Aniline adsorbed on HfO2(-111) (monoclinic, chlorinated, terminal Cl 2.3/nm², bridging Cl 6.9/nm²) (slab cell with a surface area of 1.31 nm²) was studied in transition-state theory on HSE06-D3(BJ)//r2SCAN+rVV10 (remark: not checked against measurements; includes the strain of a crowded layer), where its Arrhenius activation energy of molecular desorption (250 °C) equals 0.64 eV, its log10 of the rate constant of molecular desorption in s⁻¹ (150 °C) equals 9.5, its log10 of the rate constant of molecular desorption in s⁻¹ (250 °C) equals 11.0, its log10 of the rate constant of molecular desorption in s⁻¹ (350 °C) equals 12.0 and its log10 of the rate constant of molecular desorption in s⁻¹ (450 °C) equals 12.6.

Within transition-state theory on r2SCAN+rVV10, H2O adsorbed on a full inhibitor layer of butyltrihydroxysilane (bound by Si(nBu)(OH)3 + H* → SiC4H11O2* + H2O; 2.8 per nm²) on amorphous SiO2 with 4.1 OH per nm² (1.45 nm² cell) (remark: this method missed its lab check on layers' densities and losses; one patch of a glass that a learned potential made; the slab has a lower form) is found to have a Arrhenius activation energy of molecular desorption (250 °C) of 0.72 eV, a log10 of the prefactor of molecular desorption in s⁻¹ (250 °C) of 16.0, a log10 of the rate constant of molecular desorption in s⁻¹ (150 °C) of 7.5, a log10 of the rate constant of molecular desorption in s⁻¹ (250 °C) of 9.1, a log10 of the rate constant of molecular desorption in s⁻¹ (350 °C) of 10.2 and a log10 of the rate constant of molecular desorption in s⁻¹ (450 °C) of 11.0.

HfCl4 adsorbed on a full inhibitor layer of (dimethylamino)dimethyl(3,3,3-trifluoropropyl)silane (bound by SiMe2(C2H4CF3)(NMe2) → SiC6H13NF3* + CH3*; 1.3 per nm²) on bare W(110) (1.48 nm² cell) was studied in transition-state theory on r2SCAN+rVV10 (remark: not checked against measurements; the inhibitors move aside, over an unknown barrier; with estimated vibrations), where its Arrhenius activation energy of molecular desorption (250 °C) equals 1.84 eV, its log10 of the prefactor of molecular desorption in s⁻¹ (250 °C) equals 18.3, its log10 of the rate constant of molecular desorption in s⁻¹ (150 °C) equals -3.7, its log10 of the rate constant of molecular desorption in s⁻¹ (250 °C) equals 0.5 and its log10 of the rate constant of molecular desorption in s⁻¹ (350 °C) equals 3.4.

Tricarbonyl(trimethylenemethane)ruthenium adsorbed on a full inhibitor layer of dichlorodimethylsilane (bound by SiMe2Cl2 → SiC2H6Cl* + Cl*; 1.7 per nm²), less one molecule per cell, on TiN(100) (clean surface) (slab cell with a surface area of 1.78 nm²) was studied in transition-state theory on optB88-vdW//r2SCAN+rVV10 (remark: not checked against measurements; its electronic state is in doubt; with estimated vibrations), where its Arrhenius activation energy of molecular desorption (250 °C) equals 1.17 eV, its log10 of the rate constant of molecular desorption in s⁻¹ (150 °C) equals 5.3, its log10 of the rate constant of molecular desorption in s⁻¹ (250 °C) equals 8.0 and its log10 of the rate constant of molecular desorption in s⁻¹ (350 °C) equals 9.8.

Within transition-state theory on r2SCAN+rVV10, bis(cyclopentadienyl)dimethylhafnium adsorbed on a full inhibitor layer of butanal (bound by butanal → C4H7O* + ½ H2; 3.8 per nm²), less one molecule per cell, on clean Ru(0001) surface (slab cell with a surface area of 1.57 nm²) (remark: not checked against measurements; the inhibitors move aside, over an unknown barrier; with estimated vibrations) is found to have a Arrhenius activation energy of molecular desorption (250 °C) of 0.90 eV, a log10 of the prefactor of molecular desorption in s⁻¹ (250 °C) of 17.8, a log10 of the rate constant of molecular desorption in s⁻¹ (150 °C) of 7.0, a log10 of the rate constant of molecular desorption in s⁻¹ (250 °C) of 9.1 and a log10 of the rate constant of molecular desorption in s⁻¹ (350 °C) of 10.5.